DFT results

Crystal & Symmetry & System & Functional & Remark & Result & experiment \\
\hline
zinc blende aluminum nitride & - & substitutional Si impurity at the N site (Si_{N}), substituted fraction x = 1/27 & PBE0 & doubtful & calculated largest gap near EF 1.771 eV & undoped AlN (zincblende, F-43m): band gap = 5.4 eV (0 K) \\
ZrSi2 (zirconium disilicide) & Fddd, #70 & (001) surface, 11.2-Å-thick slab & LDA & doubtful: it includes the strain energy of another functional's geometry & surface energy γ 1.95 J m⁻² & - \\
Sb4Se3Te3 & P-1 & - & PBE+D3(BJ) & - & unit-cell parameter a 4.149 Å; b-axis lattice constant 7.184 Å; c-axis lattice parameter 10.01 Å & - \\
HfTi3O8 & C222, #21 & neutral O-site vacancy (V_{O}) (site 2 of 3), calculated in a cell of 36 atoms & optB88-vdW & doubtful & net spin magnetization integrated over the cell 0.104 μB; maximum atom-resolved spin moment 0.026 μB & - \\
Fe2P-type Pd2Ge & - & - & r2SCAN & - & electronic DOS in a window of about ±0.4 eV centered on the Fermi energy 0.217 states/eV per atom & - \\
K2NaCl3 & I4/mmm, #139 & (110) surface, 9.3-Å-thick slab & PET-OMat-S (machine-learned potential) & - & surface energy γ 0.09 J m⁻² & - \\
Ge5Si2 & P-1, #2 & neutral O at an interstitial site (O_{i}), in the germanium-rich limit, using a cell of 28 atoms & PBEsol & - & defect formation energy -2.09 eV & - \\
Fe2AlO4 spinel & Fd-3m, #227 & - & LDA & - & calculated bandgap 0.00 eV & - \\
ZnSiN2 (zinc silicon nitride) & P3m1, #156 & neutral N-site vacancy (V_{N}) (next to 1 Si), calculated in a cell of 36 atoms & PBE & - & maximum displacement of a host atom from its unrelaxed position 0.269 Å & - \\
beta-brass (CuZn) & Pm-3m & Fe substituting for Cu, 25% Fe & MS2 & - & electronic DOS in a window of about ±0.4 eV centered on the Fermi energy 0.336 states/eV per atom; spin polarization near EF -0.40 %; net spin magnetization integrated over the cell 1.291 μB; maximum atom-resolved spin moment 1.605 μB & - \\
AsSbSeTe2 & R3m, #160 & two-dimensional crystal, thickness of 3 layers & HSE06@PBE & doubtful & electron affinity (EA) 4.15 eV & - \\
RuCuAl12 & Amm2, #38 & substitutional Ga impurity at the Al site (Ga_{Al}) (next to 9 Al and 2 Ru), substituted fraction x = 1/48 & SevenNet-0 (machine-learned potential) & - & substitution energy 0.21 eV & - \\